First-principles data

compound & symmetry & method & result \\
\hline
VBr₂ & Pnn2 & r2SCAN+rVV10 & calculated band gap 1.93 eV \\
Se₈IBr & P1 & optB86b-vdW & density 5.09 g/cm³; energy above competing phases 18 meV/atom \\
Y₃Co₄ & Amm2 & GGA-PBE & largest atomic moment 1.56 μB; magnetisation 0.30 T; size of the spin polarisation at Fermi level 28 %; lead of parallel spins over the best other order 1 meV per magnetic atom \\
Ba3Bi2 & P-3m1 & HSE & calculated band gap 0.66 eV \\